First-principles data

Crystal; Symmetry; System; Functional; Remark; Result
Ti2SiGe; Pm; -; WC; -; density of states within about 0.4 eV of the Fermi energy 0.497 states/eV per atom
Al3Co6CrV2; Immm; -; DFT (r2SCAN); -; "density of states within about 0.4 eV of the Fermi energy 0.416 states/eV per atom; electron spin polarization in an energy window around EF 88.11 %; ω_max(Γ) of the simulation cell 391.6 cm⁻¹; maximum local spin moment 2.313 μ_B; CrCo2Al–VCo2Al mixing energy (Fm-3m endmembers as reference) -17.25 meV/atom"
CPb5SiSn; I-4; -; vdW-DF-cx; -; density of states within about 0.4 eV of the Fermi energy 0.290 states/eV per atom
MgAgSeSO6; Cm; -; DFT (LDA); -; density of states within about 0.4 eV of the Fermi energy 0.276 states/eV per atom
CrIrO4; Cmmm; -; rMS-RPBEl; -; "density of states within about 0.4 eV of the Fermi energy 0.348 states/eV per atom; electron spin polarization in an energy window around EF 13.83 %; maximum local spin moment 2.393 μ_B"
AlIn2Sc3; P4/mmm; -; vdW-DF-cx; -; density of states within about 0.4 eV of the Fermi energy 0.841 states/eV per atom
AuTa4; I4/m; -; DFT-PBEsol; -; density of states within about 0.4 eV of the Fermi energy 0.863 states/eV per atom
CrHfMo3Zr; R3m; -; DFT-PBEsol; -; "density of states within about 0.4 eV of the Fermi energy 0.666 states/eV per atom; ω_max(Γ) of the simulation cell 344.5 cm⁻¹; Hf2Mo3Cr–Zr2Mo3Cr mixing energy (R-3m endmembers as reference) -0.483 meV/atom"
NbZr; Imma; -; DFT-PBEsol; -; density of states within about 0.4 eV of the Fermi energy 1.582 states/eV per atom
Pt4Pd4ZnAg; C2/m; -; r2SCAN+SOC; -; density of states within about 0.4 eV of the Fermi energy 1.089 states/eV per atom
B2Co3Gd; P6/mmm; -; hybrid DFT (HSE06); -; "density of states within about 0.4 eV of the Fermi energy 0.169 states/eV per atom; electron spin polarization in an energy window around EF 10.13 %; maximum local spin moment 7.024 μ_B"
OZnZr3; Pm-3m; -; PBEsol+U; -; "density of states within about 0.4 eV of the Fermi energy 0.906 states/eV per atom; ω_max(Γ) of the simulation cell 535.8 cm⁻¹"
O12Sc6Ta; R-3; -; hybrid DFT (HSE06); doubtful: the average over energy may be far from the value at the Fermi level itself, and can even change the other way; density of states within about 0.4 eV of the Fermi energy 0.442 states/eV per atom
PbO2; I41/amd; -; DFT-PBEsol; -; density of states within about 0.4 eV of the Fermi energy 0.784 states/eV per atom
Au2Bi2Si; P21/m; -; PBEsol+D3; -; density of states within about 0.4 eV of the Fermi energy 0.425 states/eV per atom
Pd3Pt6ScY2; C2/m; +1.5% biaxial strain in the (010) plane; DFT (r2SCAN); -; "density of states within about 0.4 eV of the Fermi energy 0.651 states/eV per atom; strain energy per atom 7.033 meV/atom; average in-plane stress (tensile positive) 4.380 GPa"
Pt5W; P2/m; -; hybrid DFT (HSE06); -; density of states within about 0.4 eV of the Fermi energy 0.604 states/eV per atom
MoWPt8; P4/m; -; OFR2; -; density of states within about 0.4 eV of the Fermi energy 0.856 states/eV per atom
TeTi; Pnma; on the lattice of ZrTe; DFT-PBEsol; -; "density of states within about 0.4 eV of the Fermi energy 0.865 states/eV per atom; ω_max(Γ) of the simulation cell 205.2 cm⁻¹"
Ge2S3Te; Pmn21; -; rVV10; -; density of states within about 0.4 eV of the Fermi energy 0.255 states/eV per atom
Ca2NiSbO6; Fm-3m; -; hybrid DFT (HSE06); -; "density of states within about 0.4 eV of the Fermi energy 0.122 states/eV per atom; ω_max(Γ) of the simulation cell 788.8 cm⁻¹"
Mg2Y6Ga3Si; I4mm; -; LDA (VWN); -; density of states within about 0.4 eV of the Fermi energy 0.713 states/eV per atom
Au3Cu5; Cmmm; -; SCAN; -; density of states within about 0.4 eV of the Fermi energy 0.276 states/eV per atom
FeO6V3; R3; -; BEEF-vdW; -; "density of states within about 0.4 eV of the Fermi energy 0.886 states/eV per atom; electron spin polarization in an energy window around EF 32.55 %; maximum local spin moment 3.469 μ_B; Fe2O3–V2O3 mixing energy (R-3c endmembers as reference) -34.62 meV/atom"
CN2Ti6Zr3; C2/m; +0.8% biaxial strain in the (001) plane; DFT (r2SCAN); -; "density of states within about 0.4 eV of the Fermi energy 0.658 states/eV per atom; strain energy per atom 1.814 meV/atom; average in-plane stress (tensile positive) 2.269 GPa"
TiW4; P-1; -; HSE12s+SOC; -; density of states within about 0.4 eV of the Fermi energy 0.506 states/eV per atom
Ba2SSe3Te2; Fmm2; -; DFT (LDA); -; density of states within about 0.4 eV of the Fermi energy 0.234 states/eV per atom
K4GaB3C4; Imm2; -; hybrid DFT (HSE06); -; "density of states within about 0.4 eV of the Fermi energy 0.107 states/eV per atom; KBC–KGaC mixing energy (P63/mmc endmembers as reference) 147.6 meV/atom"
In3Ru6TaZr2; Cmmm; -; DFT-PBEsol; -; density of states within about 0.4 eV of the Fermi energy 0.544 states/eV per atom
GeSi7W4; P4mm; -; DFT-PBEsol; -; "density of states within about 0.4 eV of the Fermi energy 0.144 states/eV per atom; Hill-averaged shear modulus GH 192.8 GPa; E_VRH 450.8 GPa; single-crystal elastic constant C11 486.7 GPa; single-crystal elastic constant C12 69.11 GPa; single-crystal elastic constant C13 100.7 GPa"
GdInRh2; I4/mmm; -; DFT (r2SCAN); -; "density of states within about 0.4 eV of the Fermi energy 0.433 states/eV per atom; electron spin polarization in an energy window around EF 2.74 %; maximum local spin moment 7.087 μ_B"
CdGeRu3Si; I4/mmm; -; DFT (r2SCAN); -; "density of states within about 0.4 eV of the Fermi energy 0.607 states/eV per atom; Hill-averaged shear modulus GH 76.55 GPa; E_VRH 203.8 GPa; single-crystal elastic constant C11 332.6 GPa; single-crystal elastic constant C12 169.0 GPa; single-crystal elastic constant C13 135.8 GPa"